DFT results

[RPBE] adsorbed H2O2 on bare Ta(110), coverage 0.81 per nm², reacted: split into 2 × OH (on Ta), 1 O-O bond opened: shortest bond from adsorbate O to surface Ta = 2.23 Å